crystal  system  theory  remark  result
bare Si(100), with buckled dimers (p(2×2))  C atom (in C5H7O; bonded to 2 C, and to Si of the surface) of reacted acetylacetone (enol) (split into C5H7O (on Si) and OH (on Si)), coverage 0.85 per nm²  r2SCAN+rVV10  other products may be lower  smallest bond length d(C–C) 1.38 angstrom; length of the longest carbon–carbon bond 1.50 angstrom; adsorbate–surface C–Si bond length 1.88 angstrom; height z (z = 0 at the top heavy atom of the adsorbate-free surface) 1.4 angstrom
clean RuAl(110)  C atom (in C10H9Co2O4; bonded to 2 C and 2 Co) of reacted dicobalt hexacarbonyl tert-butylacetylene (split into C10H9Co2O4 (on Al and Ru), 2 × CO (on Ru) and H (on Ru)), coverage 1.00 per nm²  r2SCAN+rVV10  other products may be lower  smallest bond length d(C–C) 1.36 angstrom; length of the longest carbon–carbon bond 1.50 angstrom; minimum bond distance r_min(C–Co) 1.99 angstrom; largest bond length d(C–Co) 2.00 angstrom; height z (z = 0 at the top heavy atom of the adsorbate-free surface) 2.8 angstrom
half-monolayer (2×1) phase of O in triply coordinated sites on Mo(110)  C atom (bonded to 2 C and O) of intact adsorbed hexafluoroacetylacetone (enol), coverage 0.89 per nm²  r2SCAN+rVV10  at best metastable, as a reacted form is lower  smallest bond length d(C–C) 1.34 angstrom; length of the longest carbon–carbon bond 1.51 angstrom; bond distance R(C–O) 1.36 angstrom; height z (z = 0 at the top heavy atom of the adsorbate-free surface) 1.6 angstrom
bare Ru(0001)  C atom (bonded to 2 C, and to 3 Ru of the surface; one of 2 alike) of intact adsorbed 3-hexyne, coverage 0.99 per nm²  r2SCAN+rVV10  -  smallest bond length d(C–C) 1.42 angstrom; length of the longest carbon–carbon bond 1.52 angstrom; shortest C–Ru bond length to the surface 2.17 angstrom; largest C(adsorbate)–Ru(surface) bond distance 2.25 angstrom; height z (z = 0 at the top heavy atom of the adsorbate-free surface) 1.6 angstrom
gaseous dicobalt hexacarbonyl tert-butylacetylene (CCTBA)  C atom (bonded to 2 C and 2 Co), isolated molecule  r2SCAN+rVV10  -  smallest bond length d(C–C) 1.34 angstrom; length of the longest carbon–carbon bond 1.50 angstrom; minimum bond distance r_min(C–Co) 1.96 angstrom; largest bond length d(C–Co) 1.97 angstrom
α-cristobalite SiO2(101) with 4.9 single silanols per nm²  C atom (in C13H17Hf; bonded to 3 C and Hf; one of 2 alike) of the adsorbed product of the step O-H* + Hf(MeCp)2Me(OMe) → O-Hf(MeCp)2Me* + MeOH, coverage 0.61 per nm²  r2SCAN+rVV10  the product may have lower forms  smallest bond length d(C–C) 1.42 angstrom; length of the longest carbon–carbon bond 1.49 angstrom; bond distance R(C–Hf) 2.54 angstrom; height z (z = 0 at the top heavy atom of the adsorbate-free surface) 2.0 angstrom
bare Ir(111)  C atom (in C8H13Pt; bonded to 3 C) of the adsorbed product of the step Pt(MeCp)Me3 → Pt(MeCp)Me2* + Me*, coverage 0.98 per nm²  r2SCAN+rVV10  the product may have lower forms  smallest bond length d(C–C) 1.42 angstrom; length of the longest carbon–carbon bond 1.47 angstrom; height z (z = 0 at the top heavy atom of the adsorbate-free surface) 3.1 angstrom